First-principles data

At the r2SCAN ΔSCF on r2SCAN+rVV10 geometries level, a C atom (in C6H18N3Ti; bonded to 3 H and N; C-N 1.46 Å) of the adsorbed product of the step Ti(NMe2)4 → Ti(NMe2)3* + NMe2* on bare AlN (101̄0) substrate (adsorption density 1.08 nm⁻²) (remark: its lab check passed, but had no case like this; the product may have lower forms) shows a C 1s binding energy (referenced to the vacuum level of the adsorbate-free surface, calibrated to one measured line) of 290.27 eV.

According to r2SCAN meta-GGA, vanadium (V, which isn't a vacancy) on Si's site next to interstitial F in 4H-SiC (P63mc) (4H polytype, charge 0, on the Si site with 4 C at 1.89 to 1.90 Å) has a mean QTAIM charge q(C) of 3 atoms 1.9 Å from the centre of the defect of -2.30 e, a mean QTAIM charge q(Si) of 2 atoms 2.4 Å from the centre of the defect of 2.76 e, a mean QTAIM charge q(Si) of 2 atoms 2.7 Å from the centre of the defect of 2.71 e, a 3-atom average QTAIM charge for the lower-valued of 2 kinds of C site 2.9 Å from the defect centre of -2.66 e, a Bader charge of one C atom 2.9 Å from the defect center (higher value of the 2 types at that distance) of -2.43 e and a QTAIM charge of a single Si atom 3.5 Å away from the defect centre of 2.71 e.

According to transition-state theory with Eckart tunneling on PW6B95-D3(BJ)//ωB97X-D3(BJ), the gas-phase oxidative addition Pt(CH2CHCH2)2 + SiHCl3 → PtH(CH2CHCH2)2(SiCl3) (remark: the same calculation in ωB97M-V missed its lab check on rates; may be far slower at low pressure) has a log10 k at 100 °C (high-pressure limit, k in cm³ molecule⁻¹ s⁻¹) of -19.9, a log10 k at 200 °C (high-pressure limit, k in cm³ molecule⁻¹ s⁻¹) of -18.9, a log10 k at 300 °C (high-pressure limit, k in cm³ molecule⁻¹ s⁻¹) of -18.2 and a log10 k at 400 °C (high-pressure limit, k in cm³ molecule⁻¹ s⁻¹) of -17.8.

According to r2SCAN+rVV10, perovskite BaTiO₃ where K substitutes for 4 Ba and Nb substitutes for 4 Ti, per 8 formula units (1 SQS cell, stress = 0) (remark: not checked against measurements) has a ΔEf w.r.t. 0.5 BaTiO₃ + 0.5 KNbO₃ (both perovskite) of 59.8 meV per formula unit.